Computed values

1. GaAlSTeSe (P1): DD-RSH-CAM computed band gap 3.30 eV
2. Cs2RbRhF6 (R-3), shear strain of +0.75% between the [11-20] and [0001] directions: HSE06 computed band gap 4.73 eV
3. silicon(IV) bromide (SiBr4) (I-42m), at 4 gigapascals: HSE06+D3 computed band gap 5.07 eV
4. Sb3P (P-1): HSE06+D3(BJ) computed band gap 0.00 eV
5. HfZrGe2Sb2 (Imma): HSE06 computed band gap 0.00 eV
6. AlInN2 (P-4m2), +1% uniaxial strain along [100]: r2SCAN computed band gap 1.50 eV [measured: Al0.5In0.5N (alloy, wurtzite, P63mc): optical gap = 2.56 eV (film, sputtered on sapphire, degenerate n-type 10^20-10^21 cm-3, Burstein-Moss shifted)]
7. VPd7 (I4/mmm), uniaxial strain ∥ [110]: +1%: HISS computed band gap 0.00 eV
8. RuRhP (F-43m): HSE06 computed band gap 0.00 eV